r2SCAN run on CuPtLa3 (C2/m) finished: length of lattice vector a = 20.44 Å, b = 4.076 Å, lattice constant c = 6.885 Å, D_calc = 7.933 g/cm³, average distance from each atom to its closest neighbor = 2.873 Å, lattice angle β of the conventional cell = 99.65 deg